{"compound": "K2TeBr4", "space_group": "I4/mmm, no. 139", "method": "BEEF-vdW", "remark": "without LO-TO splitting", "highest Γ-point phonon frequency [cm-1]": 149}
{"compound": "sodium potassium oxide (NaKO)", "space_group": "R3m, no. 160", "method": "DFT-PBEsol", "remark": "without LO-TO splitting", "highest Γ-point phonon frequency [cm-1]": 290}
{"compound": "In2Ga2P3As", "space_group": "Cmm2, no. 35", "method": "DFT-r2SCAN", "remark": "without LO-TO splitting", "highest Γ-point phonon frequency [cm-1]": 340}
{"compound": "indium aluminum antimonide (InAl4Sb5)", "space_group": "Imm2, no. 44", "method": "DFT-PBEsol", "remark": "without LO-TO splitting", "highest Γ-point phonon frequency [cm-1]": 316}